Simulation summary

r2SCAN ΔSCF on r2SCAN+rVV10 geometries predicts that a C atom (bonded to 2 H, and to O and Hf of the surface) of intact adsorbed CH2 on hydroxylated monoclinic HfO2(-111) surface (2.3 terminal OH/nm², 2.3 bridging OH/nm²) (adsorbed at a surface density of 0.76 × 10¹⁴ per cm²) (remark: not checked against measurements; at best metastable, as a reacted form is lower; a bond of the surface opens) has a ΔE_B(C 1s) relative to C bound to 4 H in CH4(g) of -1.57 eV, a C 1s XPS shift due to initial-state effects, relative to C with 4 bonded H neighbors in CH4 vapor of 0.99 eV and a final-state contribution to the C 1s core-level shift relative to C bonded to 4 H in gas-phase CH4 of -2.56 eV.
PBEsol ΔSCF on r2SCAN+rVV10 geometries predicts that a C atom (in a molecule with no bond to the surface; bonded to 3 H and C; one of 4 alike) of intact adsorbed Zr(NEtMe)4 on α-cristobalite SiO2(101) with 2.4 OSiMe3 and 2.4 OH per nm² (coverage 0.61 per nm²) (remark: its lab check passed, but had no case like this; one of several forms of this termination) has a C 1s binding energy (referenced to the vacuum level of the adsorbate-free surface, calibrated to one measured line) of 289.45 eV.